Computed values

Ti2S3Se, sheet, +1% uniaxial strain along a shortest lattice vector by DFT-LDA => energy relative to the unstrained cell 0.593 meV/atom, uniaxial stress, positive in tension 0.765 N/m
LuCoGa5 in P4/mmm, -3% uniaxial strain along [001], other dimensions held by SevenNet-l3i5 (machine-learned potential) => energy relative to the unstrained cell 7.247 meV/atom, uniaxial stress, positive in tension -4.688 GPa
zinc oxide (ZnO), ε = +2% along [11-20], all other strain components zero by GGA-PBE => energy relative to the unstrained cell 2.661 meV/atom, uniaxial stress, positive in tension 3.675 GPa
GaTe, sheet, +6% uniaxial strain in its plane, at right angles to a shortest lattice vector by SevenNet-l3i5 (machine-learned potential) => energy relative to the unstrained cell 16.58 meV/atom, uniaxial stress, positive in tension 2.415 N/m
niobium molybdenum selenide (NbMo3Se8) in Pmm2, No. 25, +3% strain applied along the [001] axis by r²SCAN+D3(BJ) => energy relative to the unstrained cell 8.870 meV/atom, uniaxial stress, positive in tension 4.609 GPa
Ir5Sn7 in I4mm, -1.5% uniaxial strain along [001] by GGA-PBE => energy relative to the unstrained cell 2.445 meV/atom, uniaxial stress, positive in tension -2.494 GPa
SnGe3Si8 in P3m1, No. 156, -1% strain applied along the [0001] axis by GFN1-xTB (tight binding) => energy relative to the unstrained cell 0.862 meV/atom, uniaxial stress, positive in tension -1.218 GPa
Na2Zn2SiSe in P4mm, No. 99, biaxial ε_∥ = -3%, (001) plane by GGA-PBEsol => energy relative to the unstrained cell 11.91 meV/atom, mean in-plane stress, positive in tension -2.971 GPa
K2SbNbO6 in P4/mmm, No. 123, biaxial ε_∥ = -0.8%, (001) plane by GGA-PBEsol => energy relative to the unstrained cell 2.620 meV/atom, mean in-plane stress, positive in tension -3.620 GPa
MnFeCo3Ni3 intermetallic in R-3m, No. 166, biaxial ε_∥ = -0.8%, (0001) plane by MEAM (force field) => energy relative to the unstrained cell 1.676 meV/atom, mean in-plane stress, positive in tension -3.023 GPa
ordered KTa0.5Nb0.5O3 in R3m, No. 160, biaxial ε_∥ = +1.5%, (0001) plane by GGA-PBE => energy relative to the unstrained cell 4.506 meV/atom, mean in-plane stress, positive in tension 3.912 GPa
ordered WS1.5Se0.5, freestanding sheet, biaxial strain ε_∥ = +3% by GGA-PBEsol => energy relative to the unstrained cell 26.51 meV/atom, mean in-plane stress, positive in tension 4.721 N/m
ordered InAs0.75P0.25 in P-43m, No. 215, biaxial ε_∥ = +2.4%, (001) plane by PW91 => energy relative to the unstrained cell 6.748 meV/atom, mean in-plane stress, positive in tension 1.601 GPa
indium tungsten oxide (In2WO6) in P42/mnm, No. 136, biaxial ε_∥ = +2%, (001) plane by GGA-PBE => energy relative to the unstrained cell 8.529 meV/atom, mean in-plane stress, positive in tension 5.221 GPa
δ-TiH2 in Fm-3m, No. 225, biaxial ε_∥ = -1.5%, (110) plane by PET-OMat-S (machine-learned potential) => energy relative to the unstrained cell 0.673 meV/atom, mean in-plane stress, positive in tension -1.046 GPa
indium antimonide (InSb), +1.2% strain applied along the [111] axis by r2SCAN meta-GGA => energy relative to the unstrained cell 1.046 meV/atom, uniaxial stress, positive in tension 0.813 GPa
Mg3Pb5S7Se in R3m, +0.8% biaxial strain in the (0001) plane by r2SCAN meta-GGA => energy relative to the unstrained cell 0.861 meV/atom, mean in-plane stress, positive in tension 0.776 GPa
platinum palladium silicide (PtPdSi2) in Pmn21, No. 31, -1.2% strain applied along the [100] axis by SevenNet-0 (machine-learned potential) => energy relative to the unstrained cell 0.242 meV/atom, uniaxial stress, positive in tension -0.427 GPa
PtAgPb in Imma, +2.25% shear strain between [010] and [100] by PET-OMat-S (machine-learned potential) => energy relative to the unstrained cell 0.523 meV/atom, shear stress 0.383 GPa
cubic BaTiO3 in Pm-3m, -1.5% uniaxial strain along [111] by PET-OMAD-S (machine-learned potential) => energy relative to the unstrained cell 2.676 meV/atom, uniaxial stress, positive in tension -4.615 GPa
ordered InGa0.5Al0.5O3 in P-6m2, No. 187, -3% strain applied along the [11-20] axis by MACE-MPA-0 (machine-learned potential) => energy relative to the unstrained cell 5.907 meV/atom, uniaxial stress, positive in tension -5.508 GPa
Hf3SiO8 in Immm, No. 71, -0.8% strain applied along the [010] axis by GGA-PBEsol => energy relative to the unstrained cell 1.079 meV/atom, uniaxial stress, positive in tension -3.654 GPa
TaNb4P5 in P-6m2, -1% biaxial strain in the (0001) plane by GGA-PBE => energy relative to the unstrained cell 3.161 meV/atom, mean in-plane stress, positive in tension -3.076 GPa
ordered Mg0.5Cd0.25Hg0.25Te in Cm, No. 8, biaxial ε_∥ = +1%, (010) plane by PET-OMat-S (machine-learned potential) => energy relative to the unstrained cell 1.196 meV/atom, mean in-plane stress, positive in tension 0.544 GPa
TiSi2O6 in C222, No. 21, biaxial ε_∥ = -1%, (001) plane by GGA-PBEsol => energy relative to the unstrained cell 0.992 meV/atom, mean in-plane stress, positive in tension -1.004 GPa
hafnium oxide (HfO2) in P-3m1, No. 164, +1.8% [11-20]/[0001] shear strain by PET-OMat-S+D3(BJ) (machine-learned potential) => energy relative to the unstrained cell 0.123 meV/atom, shear stress 0.137 GPa
potassium aluminum ruthenium oxide (KAlRu2O6) in Imm2, No. 44, biaxial ε_∥ = +1%, (001) plane by r2SCAN meta-GGA => energy relative to the unstrained cell 1.779 meV/atom, mean in-plane stress, positive in tension 2.863 GPa
barium scandium tantalum oxide (Ba2ScTaO6) in Pmm2, No. 25, ε = +3% along [100], all other strain components zero by r2SCAN meta-GGA => energy relative to the unstrained cell 10.98 meV/atom, uniaxial stress, positive in tension 8.322 GPa
scandium gallium aluminum nitride (ScGa3Al2N6) in Cm, No. 8, -0.75% strain applied along the [100] axis by PET-OMAD-S (machine-learned potential) => energy relative to the unstrained cell 0.440 meV/atom, uniaxial stress, positive in tension -1.631 GPa
nickel gold aluminum antimonide (Ni2AuAlSb2) in R3m, No. 160, biaxial ε_∥ = -3.6%, (0001) plane by MACE-MPA-0 (machine-learned potential) => energy relative to the unstrained cell 18.96 meV/atom, mean in-plane stress, positive in tension -4.628 GPa
half-Heusler TiCoSb in F-43m, No. 216, biaxial ε_∥ = -2%, (111) plane by LAK => energy relative to the unstrained cell 12.20 meV/atom, mean in-plane stress, positive in tension -5.705 GPa
ordered In0.5Ga0.5P in P3m1, No. 156, under biaxial strain of +4.5% in the (0001) plane, other dimensions fixed by PET-OMat-S+D3(BJ) (machine-learned potential) => energy relative to the unstrained cell 44.32 meV/atom, mean in-plane stress, positive in tension 6.223 GPa